DFT results

| Formula | Space group | Case | Method | Result |
|---|---|---|---|---|
| ZnAl₂SiO₆ | R3, rhombohedral | - | DFT (PBEsol) | lowest optical phonon at the zone centre (negative if imaginary) 133.0 cm⁻¹; mean electronic relative permittivity 3.584; long-wavelength refractive index (mean over directions) 1.893; birefringence (extraordinary less ordinary index) -0.013 |
| MgZnPb₂As₄ | I4̄, tetragonal | ε_[100] = +2.4%, uniaxial | PET-OMat-S (machine-learned potential) | lowest optical phonon at the zone centre (negative if imaginary) 45.05 cm⁻¹ |
| MgCd₂Te₃ | Cmc2₁, orthorhombic | ε_[001] = -2.25%, uniaxial | DFT (PBEsol) | lowest optical phonon at the zone centre (negative if imaginary) 27.23 cm⁻¹ |
| BaSrMgB₂S₆ | Cm, monoclinic | ε_biax = +2% in the (100) plane, all other strains zero | DFT (PBEsol) | lowest optical phonon at the zone centre (negative if imaginary) -63.03 cm⁻¹; mean electronic relative permittivity 5.229; long-wavelength refractive index (mean over directions) 2.287 |